Simulation summary

| Formula | Symmetry | Case | Method | Result |
|---|---|---|---|---|
| ZrIr2Cu | P4/mmm, no. 123 | - | PET-OMat-S (machine-learned potential) | average volume per atom 15.3 Å³/atom |
| Be4Se3O | P-43m, no. 215 | - | DFT-LDA | lowest zone-center optical phonon frequency (negative if imaginary) 146.9 cm^-1; mean electronic dielectric constant ε∞ 6.169; zero-frequency electronic refractive index (directional average) 2.484; optical birefringence (extraordinary minus ordinary) 0.000 |
| InGa2Al3Sb6 | P3m1, no. 156 | +2% biaxial strain in the (11-20) plane | hybrid DFT (HSE06) | calculated bandgap energy 0.50 eV |
| SnGePb | P3m1 | - | PET-OMat-S (machine-learned potential) | C44 12.04 GPa; Poisson's ratio νH in the Hill approximation 0.359; isotropic aggregate VP 2.727 km/s; shear sound speed (polycrystalline) 1.279 km/s; θD from the mean sound velocity 131.8 K |